Calculated properties

DFT-HSE06 predicts that interstitial Ag in rutile GeO2 (space group P42/mnm) has a shortest Ag–O bond length, q = +3 of 1.86 angstrom, a shortest Ag–O bond length, q = +2 of 1.95 angstrom and a shortest Ag–O bond length, q = +1 of 2.10 angstrom.